Compound  Symmetry  System  Method  Remark  Result
Nb-doped β-Ga2O3 (C2/m, 2.5% of Ga sites substituted, 9.5×10²⁰ cm⁻³)  -  neutral impurity under periodic boundary conditions, site surrounded by 6 O, site-symmetry group m (Cs), cell held at the undoped r2SCAN lattice, without spin-orbit coupling  r2SCAN  not checked against measurements; dopant states pin the Fermi level, so the carrier count is an estimate  calculated mean energy of the majority-spin Nb d level in the gap (above the valence band edge) 2.89 eV; calculated bottom of the majority-spin Nb d level in the gap (above the valence band edge) 2.87 eV; calculated top of the majority-spin Nb d level in the gap (above the valence band edge) 2.90 eV; filling of the majority-spin Nb d level in the gap 100 %; share on Nb of the majority-spin Nb d level in the gap 79 %
missing O atom near the interface of amorphous HfO2 with amorphous InGaZnO4  -  layer: amorphous HfO2, distance from interface 1: 0.8 Å, bonded atoms: 1 Ga + 2 Hf + 1 Zn  HSE06  one site in one model; shallow levels aren't counted; a nearby site is lower; a lower state of another sort isn't counted; includes a wider rearrangement of the stack; a lower structure may be missing  stable charge q between the valence and conduction band edges of a-InGaZnO4 2 e
amorphous In-Ga-Zn oxide (In:Ga:Zn = 3:2:1)  -  O atom (bonded to 2 In, 1 Ga and 1 Zn at 1.99 to 2.26 Å), defect-free, quenched sample 1  r2SCAN with semicore states  such values missed their lab check; a learned potential made the glass  ¹⁷O NMR quadrupolar coupling parameter C_Q 2.12 MHz
the gas-phase dissociative electron attachment e⁻ + AlCl2(dmae) → AlCl(dmae) + Cl⁻  -  dmae: 2-dimethylaminoethoxo  ωB97M-V//ωB97X-D3(BJ)  not checked against measurements  thermochemical reaction threshold ΔE(0 K) 1.95 eV
MgCp2 adsorbed on bare TiN(100)  -  adsorbed as the whole molecule, 0.86 per square nanometre  vdW-DF2  the same calculation in r2SCAN+rVV10 missed its lab check  energy of adsorption, negative when adsorption is favorable -0.56 eV
NaBi  P4/mmm  r2SCAN structure  r2SCAN with spin–orbit coupling + Boltzmann transport with a constant relaxation time  the same calculation in r2SCAN missed its lab check on Hall coefficients for a constant mean free path; without dispersion, so weakly bound layers or chains may lie too far apart; the lattice has imaginary phonons at 295 K in one or more functionals; a component's sign depends on the scattering that is assumed; so anisotropic that a polycrystal's value can lie far from the mean  normal Hall coefficient at 295 K (low field along a, negative for n-type conduction) -2.43 ×10⁻¹⁰ m³/C; low-field ordinary Hall coefficient RH at 295 K for B ∥ c -1.20 ×10⁻¹⁰ m³/C; ordinary RH at 295 K (low-field limit, directional average, negative if electron-like) -2.02 ×10⁻¹⁰ m³/C
cobalt monosilicide  P213, No. 198  free-standing 0.75 nm diameter [111] nanowire, 32 atoms per unit cell, composition Co16Si16  r2SCAN  -  broken-bond fraction of the ideal bulk-truncated structure (bulk bonds ≤ 2.75 Å) 32 %; proportion of under-coordinated atoms in the unrelaxed, as-cut geometry 88 %
antipolar orthorhombic (Pbca) Hf0.5Zr0.5O2 doped with 18.8 cat.% Sc, charge-compensated by oxygen vacancies on 4.69% of the O sites  -  fully relaxed, single Hf13Zr13Sc6O61 SQS  LDA  not checked against measurements  calculated bandgap energy (counting any defect levels) 3.8 eV
clean β2(2×4)-reconstructed GaAs(001)  -  reaction PH3(g) → PH2* + H* (dissociative adsorption; PH2 goes to the Ga atom and H to the As atom) at a threefold atom at the trench's edge and the dimer atom that it bears (bare Ga and bare As), lateral cell area of 2.55 nm²  rev-vdW-DF2//r2SCAN+rVV10  not checked against measurements  binding energy before reaction (negative if bound) -0.66 eV; overall reaction energy, from the separated reactants to the product -0.56 eV
amorphous InGaZnO4  -  O atom (bonded to 2 In, 1 Ga and 1 Zn; 2.78 Å from the defect) at interstitial H (charge -1; as a hydroxyl; nearest metals Ga at 2.4 Å, Zn at 2.7 Å, In at 2.7 Å, Ga at 2.9 Å and Ga at 3.0 Å)  r2SCAN  not checked against measurements; a learned potential made the glass; metals trap two of the electrons, and in HSE06 such forms are almost never as stable as charge +1; includes a lasting rearrangement of the glass; without the cell's charged background, about 0.2 eV higher per unit of positive charge; with the core hole its sign may differ  initial-state O 1s core-level binding energy shift relative to the O average in the defect-free film 0.90 eV; defect-induced initial-state shift in the O 1s binding energy of the same atom 0.21 eV
osmium  P63/mmc, No. 194  dissolved Mo  PBEsol on r2SCAN geometries  the same calculation in r2SCAN missed its lab check on differences between solutes  equilibrium activation enthalpy of vacancy-assisted diffusion, with its most stable site as the zero of energy 6.73 eV
perovskite CaTiO3 with 1 La for Ca and 1 Al for Ti in 8 formula units  -  one quasi-random cell, stress-free, space group P1, pseudocubic axes a ≤ b ≤ c  LDA  the same calculation in r2SCAN+rVV10 missed its lab check  a-axis soft-mode frequency 94 1/cm; polar soft-mode frequency ωSM along b 82 1/cm; soft TO mode frequency for E ∥ c 77 1/cm; soft-mode fraction of the ionic dielectric tensor component ε_ion,aa 0.14; ratio of the soft-mode dielectric strength to the ionic permittivity along b 0.30; relative contribution of the soft mode to the lattice dielectric constant along c 0.47
non-crystalline In-Ga oxide of metal composition In:Ga = 2:1  -  O atom (bonded to 1 In and 2 Ga; 2.89 Å from the defect) at interstitial H (charge -1; as H on metal; nearest metals Ga at 1.5 Å, Ga at 2.6 Å, Ga at 2.9 Å, In at 2.9 Å and In at 3.3 Å)  LAK on r2SCAN geometries  such values missed their lab check; a learned potential made the glass; usually not the lowest form at this charge; includes a lasting rearrangement of the glass  ¹⁷O NMR quadrupolar coupling parameter C_Q 5.67 MHz
CH3C(N)NH2(a) → CH3C(N)NH(a) + H(a) on the Co(0001) facet  -  -  RPBE//rev-vdW-DF2  not checked against measurements  reaction energy E_rxn, non-interacting separate adsorbates 0.21 eV
SiN(CH3)2_ads + H_ads -> HN(CH3)2_ads + Si_ads on t-WSi2(112) (Si-terminated)  -  -  r2SCAN+rVV10//rev-vdW-DF2  not checked against measurements  reaction energy E_rxn, non-interacting separate adsorbates 0.01 eV
otherwise H-covered Si(001) with a (2×1) reconstruction  -  reaction GeCl2(g) → GeCl2* (addition to dangling bonds; the Ge atom bridges the two sites) at the two atoms of one dimer (bare Si and bare Si), lateral cell area of 2.36 nm²  rev-vdW-DF2//r2SCAN+rVV10  not checked against measurements; one of the step's bonds has already formed  binding energy before reaction (negative if bound) -2.09 eV
the reaction CH3O* → HCHO* + H* on Si-terminated tetragonal MoSi2(112)  -  -  RPBE//rev-vdW-DF2  -  reaction barrier measured from the adsorbed reactant 1.86 eV
hafnium zirconate  Pc, No. 7  copper atom occupying a hafnium lattice site (CuHf), polar orthorhombic phase, Hf and Zr in alternate (001) planes, charge +2, spin 3/2, about C1 symmetry, nucleus: O with 2 Hf at 2.08 to 2.16 Å, 1 Zr at 2.24 Å and 1 O at 2.31 Å, 5.03 Å from the atom with the most spin  DD-PBE0 on HSE06 geometries  a lower, rearranged state exists  isotropic ¹⁷O hyperfine constant A_iso -15.6 MHz; ¹⁷O dipolar hyperfine coupling T (A∥ = a_iso + 2T) -15.4 MHz; ¹⁷O quadrupole coupling constant -3.34 MHz; net unpaired spin inside the atomic Voronoi polyhedron 0.276 electrons
Σ5 (110)/(7-10)[001] asymmetric tilt grain boundary in fcc Rh  -  -  r2SCAN  this method missed its lab check  grain boundary energy per unit area 1.605 J/m²; excess volume divided by interface area, δV 0.37 Å
amorphous HfO2 with 6.7 OH per nm²  -  surface Hf atom (bonded to 6 O, and to Cl of the adsorbate; 3.3 Å below the adsorbate-free surface's top heavy atom) beside intact adsorbed AlCl3, coverage 0.84 per nm²  r2SCAN ΔSCF on r2SCAN+rVV10 geometries  its lab check passed, but had no case like this; one small patch, and a learned potential made the glass; its calibration, in a metal, may not carry over; a bond of the surface opens; less sure for a transition metal in a compound  Hf 4f7/2 binding energy (referenced to the vacuum level of the adsorbate-free surface, calibrated to one measured line) 20.86 eV
β-trisilicon tetranitride  P63/m, No. 176  silicon interstitial (Si_{i}), charge -1, spin 1/2, about Cs symmetry, nucleus: Si with 4 N at 1.83 to 1.84 Å and 1 Si at 2.28 Å, 2.28 Å from the atom with the most spin  HSE06  the isotropic part lacks core polarization  ²⁹Si isotropic hf coupling (Axx + Ayy + Azz)/3 20.9 MHz; anisotropic ²⁹Si hyperfine constant b (A∥ = a + 2b) 0.77 MHz
amorphous Ga-Zn oxide (Ga:Zn = 1:1)  -  Ga atom (bonded to 4 O; 3.21 Å from the defect) at an O vacancy (charge +2; the missing O was bonded to 1 Ga and 3 Zn; nearest metals Ga at 2.1 Å, Zn at 2.2 Å, Zn at 2.2 Å, Zn at 2.2 Å and Ga at 3.0 Å)  r2SCAN  not checked against measurements; a learned potential made the glass; includes a lasting rearrangement of the glass; without the cell's charged background, about 0.2 eV higher per unit of positive charge; with the core hole its sign may differ  initial-state Ga 1s core-level binding energy shift relative to the Ga average in the defect-free film 0.10 eV; defect-induced initial-state shift in the Ga 1s binding energy of the same atom -0.07 eV
amorphous In-Ga-Zn-O (In:Ga:Zn = 2:1:2)  -  Zn atom (bonded to 3 O and 1 H; to 4 O without the defect; 1.87 Å from the defect) at an O vacancy holding one H (charge -1; as H on metal; the missing O was bonded to 1 In, 1 Ga and 1 Zn; nearest metals Ga at 1.9 Å, Zn at 1.9 Å, In at 2.2 Å, In at 3.5 Å and Ga at 3.5 Å)  HSE06 on r2SCAN geometries  such values missed their lab check; a learned potential made the glass; it may ionize in a larger cell; metals trap two of the electrons, and in HSE06 such forms are almost never as stable as charge +1; the sign means little, as η is near 1  electric quadrupole interaction constant C_Q(⁶⁷Zn) 29.2 MHz
electron-induced loss of a singly charged fluorine cation from gas-phase RuF3 leaving neutral RuF2 and 2 free electrons  -  -  CCSD(T)//ωB97X-D3(BJ)  not checked against measurements  thermochemical reaction threshold ΔE(0 K) 20.43 eV